gas-phase reaction Si(vinyl)(NMe2)3 → SiH(NMe2)3 + C2H2 by PBE0-D3(BJ) (remark: not checked against measurements) -> ΔH^‡(298 K), single step 362.0 kJ/mol, entropy of activation at 298 K and 1 bar (one step) 6 J/(mol K)